Within r²SCAN+rVV10, Ba6Br2I3Rh in C2/m, no. 12 is found to have a states at Fermi level with spin-orbit coupling of 0.25 per eV per atom.